Task: estimate the r2SCAN+D3(BJ) result for C$_{6}$H$_{5}$IN$_{2}$ (P-1) (remark: doubtful).
Answer: electron effective mass 3.82 m_e

Task: estimate the WC result for C$_{4}$H$_{16}$Cl$_{6}$N$_{2}$Pt (Immm) (-0.8% axial strain in the [100] direction) (remark: doubtful).
Answer: electron effective mass 2.59 m_e

Q: What does TASK give for CBrN (Imm2)?
A: The electron effective mass is 0.96 m_e.

Task: estimate the GLLB-SC result for CdHgZn2Te4 (Pm) (+2.4% biaxial strain in the (001) plane, other dimensions held).
Answer: electron effective mass 0.05 m_e

Q: What does DFT-HSE06 give for BaCrO4 (I41/a) (at 5 GPa)?
A: The electron effective mass is 3.26 m_e.

Task: estimate the PBEsol+D3(BJ) result for hexagonal lanthanum oxide (P-3m1) (under +3% shear between [1-100] and [0001]) (remark: doubtful).
Answer: electron effective mass 1.25 m_e

Task: estimate the HSE06+D3(BJ) result for CS$_{2}$ (carbon disulfide) (Cmce) (P = 4 GPa) (remark: doubtful).
Answer: electron effective mass 0.53 m_e

Q: What does DFT-r2SCAN give for HgCd4Se2Te3 (R3m)?
A: The electron effective mass is 0.05 m_e.

Q: What does GAM give for C$_{5}$H$_{9}$Br$_{4}$Hg$_{2}$NO$_{2}$ (P1)?
A: The electron effective mass is 0.75 m_e.

Q: What does DFT-r2SCAN give for Sr$_{4}$Sb$_{2}$O (I4mm)?
A: The electron effective mass is 0.24 m_e.

Task: estimate the TASK result for BaGe$_{3}$Te$_{4}$ (Pm) (+1.5% biaxial strain parallel to (100), zero out-of-plane strain).
Answer: electron effective mass 0.36 m_e

Q: What does HSEsol give for MgAl$_{2}$O$_{4}$ (magnesium aluminate) (R3m) (-3.6% axial strain in the [11-20] direction)?
A: The electron effective mass is 0.43 m_e.

Q: What does DFT-HSE06 give for SrHfTeO$_{6}$ (P312)?
A: The electron effective mass is 0.52 m_e.

Task: estimate the DFT-PBEsol result for Zn3Ga3Si2TaO14 (P321).
Answer: electron effective mass 0.33 m_e

Q: What does r2SCAN+D3(BJ) give for GaAlSe$_{2}$ (P-6m2) (-3% biaxial strain parallel to (0001), zero out-of-plane strain) (remark: doubtful)?
A: The electron effective mass is 0.59 m_e.

Task: estimate the DFT-r2SCAN result for HgZnSSe (P6$_{3}$mc).
Answer: electron effective mass 0.07 m_e

Task: estimate the revTPSS result for NaLiBeGeSe$_{4}$ (I-4) (+1% axial strain in the [001] direction).
Answer: electron effective mass 0.69 m_e

Task: estimate the rev-vdW-DF2 result for Al2TeS4 (C2/m).
Answer: electron effective mass 0.38 m_e

Q: What does DFT-PBEsol give for ZnSiSb$_{2}$ (Pna2$_{1}$) (remark: doubtful)?
A: The electron effective mass is 0.13 m_e.

Q: What does DFT-HSE06 give for AgYIn2I6 (R3) (on the lattice of KYIn2I6)?
A: The electron effective mass is 1.77 m_e.

Q: What does HISS+SOC give for B3 magnesium selenide (under +3.38% shear between [001] and [110])?
A: The electron effective mass is 0.21 m_e.

Q: What does LAK give for BaLi$_{2}$GeSSe$_{3}$ (P1)?
A: The electron effective mass is 0.42 m_e.

Q: What does optPBE-vdW give for BaSrBi$_{4}$O$_{12}$ (C2/m)?
A: The electron effective mass is 0.42 m_e.

Task: estimate the DFT (LDA) result for LaCuOS (P4/nmm).
Answer: electron effective mass 0.63 m_e